Simulation summary

- monoclinic AlIn2LiS5 [P21, No. 4]: PBE heat of formation -0.87 eV per atom
- tetragonal LiO2Tl [P-4m2, No. 115]: r²SCAN density 7.80 g cm⁻³, energy of cohesion 3.59 eV per atom
- Mg2MnWO6 [R3]: HSE06 mean atomic volume 10.9 Å3/atom
- Mg2SeS [R-3m]: r2SCAN+rVV10 heat of formation -1.57 eV per atom
- tetragonal Ag2PtRhZn4 [P4/mmm, No. 123]: r2SCAN+rVV10 bulk elastic modulus 143 GPa
- LaCo4B [P6/mmm]: PBE heat of formation -0.20 eV per atom
- CsRb4Au5 [I4/m]: PBE mean atomic volume 46.5 Å3/atom
- ScFeCo5P4 [Amm2]: r²SCAN modulus of rigidity 115.5 GPa, E-modulus 294 GPa